DFT results

DFT (r2SCAN) gives Cu1 Pt1 Rh1 S4 (Imma) a calculated least direct gap of 0.80 eV and a calculated band gap with spin-orbit coupling of 0.69 eV.
DFT (r2SCAN) predicts that Gd5 Lu3 O12 (I2$_1$2$_1$2$_1$) (at 300 K) has a median free path (heat carriers) of 140 nm, a median speed (heat carriers) of 2.6 km/s and a median lifetime (heat carriers) of 45 ps.